Calculated properties

Compound  Symmetry  Method  Result
C3H2CuN7  P21/c  r2SCAN+rVV10  average volume of copper atoms by Bader partitioning 13.8 Å3; average volume of carbon atoms by Bader partitioning 7.0 Å3; average volume of nitrogen atoms by Bader partitioning 12.1 Å3; average volume of hydrogen atoms by Bader partitioning 3.8 Å3
C15H15BrN2O3  P-1  r2SCAN+rVV10  average volume of carbon atoms by Bader partitioning 9.1 Å3; average volume of hydrogen atoms by Bader partitioning 6.1 Å3; average volume of oxygen atoms by Bader partitioning 17.6 Å3; average volume of nitrogen atoms by Bader partitioning 10.8 Å3; average volume of bromine atoms by Bader partitioning 35.4 Å3
ScMg2Ru  Immm  r2SCAN meta-GGA  average volume of scandium atoms by Bader partitioning 12.7 Å3; average volume of magnesium atoms by Bader partitioning 7.5 Å3; average volume of ruthenium atoms by Bader partitioning 45.8 Å3
IrBi3  Im-3  r2SCAN+rVV10  average volume of iridium atoms by Bader partitioning 23.7 Å3; average volume of bismuth atoms by Bader partitioning 29.6 Å3
La2TiN3  C2/c  r2SCAN meta-GGA  average volume of lanthanum atoms by Bader partitioning 20.3 Å3; average volume of titanium atoms by Bader partitioning 8.8 Å3; average volume of nitrogen atoms by Bader partitioning 15.7 Å3
Ag2CuF4  I4/mmm  r2SCAN+U  average volume of silver atoms by Bader partitioning 19.5 Å3; average volume of copper atoms by Bader partitioning 8.1 Å3; average volume of fluorine atoms by Bader partitioning 12.4 Å3
SnNbSe2  P63/mmc  r2SCAN meta-GGA  average volume of tin atoms by Bader partitioning 30.0 Å3; average volume of niobium atoms by Bader partitioning 14.2 Å3; average volume of selenium atoms by Bader partitioning 25.3 Å3
K3CdNi2F9  P-3m1  r2SCAN+U  average volume of potassium atoms by Bader partitioning 18.5 Å3; average volume of cadmium atoms by Bader partitioning 13.3 Å3; average volume of nickel atoms by Bader partitioning 8.6 Å3; average volume of fluorine atoms by Bader partitioning 14.0 Å3
RuCu4Zn5  Pmmm  r2SCAN meta-GGA  average volume of ruthenium atoms by Bader partitioning 16.4 Å3; average volume of copper atoms by Bader partitioning 12.6 Å3; average volume of zinc atoms by Bader partitioning 11.9 Å3
PdAg4Au7  P-1  r2SCAN meta-GGA  average volume of palladium atoms by Bader partitioning 15.9 Å3; average volume of silver atoms by Bader partitioning 15.5 Å3; average volume of gold atoms by Bader partitioning 18.3 Å3
C18H8F6N2  P21/c  r2SCAN+rVV10  average volume of carbon atoms by Bader partitioning 9.4 Å3; average volume of hydrogen atoms by Bader partitioning 6.0 Å3; average volume of nitrogen atoms by Bader partitioning 22.3 Å3; average volume of fluorine atoms by Bader partitioning 15.3 Å3
HgZn(AsO4)(OH)  Pnma  r2SCAN meta-GGA  average volume of mercury atoms by Bader partitioning 19.0 Å3; average volume of zinc atoms by Bader partitioning 8.6 Å3; average volume of hydrogen atoms by Bader partitioning 1.9 Å3; average volume of arsenic atoms by Bader partitioning 7.8 Å3; average volume of oxygen atoms by Bader partitioning 13.5 Å3
MgCu4Si2  R-3m  r2SCAN meta-GGA  average volume of magnesium atoms by Bader partitioning 5.6 Å3; average volume of copper atoms by Bader partitioning 14.3 Å3; average volume of silicon atoms by Bader partitioning 17.0 Å3
V5GaB2  I4/mcm  r2SCAN meta-GGA  average volume of vanadium atoms by Bader partitioning 10.5 Å3; average volume of gallium atoms by Bader partitioning 17.4 Å3; average volume of boron atoms by Bader partitioning 10.7 Å3
Sr2AlRhO6  Fm-3m  r2SCAN meta-GGA  average volume of strontium atoms by Bader partitioning 14.9 Å3; average volume of aluminum atoms by Bader partitioning 3.1 Å3; average volume of rhodium atoms by Bader partitioning 9.7 Å3; average volume of oxygen atoms by Bader partitioning 11.8 Å3
MgAg4Zn2Ga2  C2/m  r2SCAN meta-GGA  average volume of magnesium atoms by Bader partitioning 6.0 Å3; average volume of silver atoms by Bader partitioning 19.3 Å3; average volume of zinc atoms by Bader partitioning 14.7 Å3; average volume of gallium atoms by Bader partitioning 18.2 Å3